DFT results

Q: What does r²SCAN give for CaS<sub>2</sub> in Immm?
A: The mean electron mass is 0.34 m_e.

Task: estimate the r2SCAN+D4 result for BiSb<sub>3</sub>SeTe<sub>5</sub> in Cm.
Answer: mean electron mass 0.12 m_e

Q: What does r²SCAN give for KNa<sub>5</sub>O<sub>2</sub>S in Cm?
A: The mean electron mass is 0.35 m_e.

Task: estimate the r2SCAN+D3(BJ) result for PtS<sub>2</sub>Cl<sub>2</sub> in C2/m (remark: doubtful).
Answer: mean electron mass 1.00 m_e

Q: What does GGA-PBEsol give for BeCd<sub>2</sub>ZnTe<sub>4</sub> in I-4?
A: The mean electron mass is 0.10 m_e.

Q: What does r²SCAN give for Na<sub>2</sub>ScInBr<sub>6</sub> in R3?
A: The mean electron mass is 2.16 m_e.

Task: estimate the r2SCAN+rVV10 result for Ba2ICl3 in Cm.
Answer: mean electron mass 1.29 m_e

Q: What does TPSS give for CsAsTe<sub>2</sub> in R3m?
A: The mean electron mass is 0.12 m_e.

Q: What does r2SCAN+D3(BJ) give for AsP3O4F4 in P1 (remark: doubtful: it relaxed to a cell whose proportions differ from the given one's by over 8%)?
A: The mean electron mass is 1.28 m_e.

Q: What does GGA-PBEsol give for ZnIn<sub>2</sub>SnO<sub>6</sub> in R3?
A: The mean electron mass is 0.17 m_e.

Task: estimate the GGA-PBEsol result for La<sub>2</sub>S<sub>2</sub>Se in Immm.
Answer: mean electron mass 0.72 m_e

Task: estimate the GGA-PBEsol result for half-Heusler ZrPdGe in F-43m.
Answer: mean electron mass 0.68 m_e

Task: estimate the r2SCAN+D3(BJ) result for Ca4BiTeSBr in I-4m2 (remark: doubtful).
Answer: mean electron mass 0.39 m_e

Q: What does r²SCAN give for La2SiO5 in I41/amd?
A: The mean electron mass is 0.70 m_e.

Q: What does GGA-PBEsol give for Mg<sub>2</sub>SeTe in P4/mmm?
A: The mean electron mass is 0.24 m_e.

Q: What does GGA-PBEsol give for HgIn<sub>2</sub>TeSe<sub>3</sub> in Cm?
A: The mean electron mass is 0.08 m_e.